{"compound": "1T-TaS2", "space_group": "P-3m1", "system": "sheet, 2 monolayers", "method": "PBE+D3(BJ)", "cleavage energy [J m⁻²]": 0.61}
{"compound": "LaFe2AsN(1 0 0) surface", "space_group": "Cmcm", "system": "7.7 Å thick", "method": "BLYP", "remark": "doubtful: it includes the strain energy of another functional's geometry", "surface energy [J m⁻²]": 1.23}
{"compound": "Sr3CrN3(0001) surface", "space_group": "P63/m", "system": "7.9 Å thick", "method": "PBE", "remark": "doubtful", "electronic density of states near the Fermi level (within about 0.2 eV) [states/eV per atom]": 0.327}
{"compound": "ordered Mg0.25Cd0.25Zn0.5O", "space_group": "Amm2", "method": "LDA", "formation enthalpy [eV/atom]": -1.89}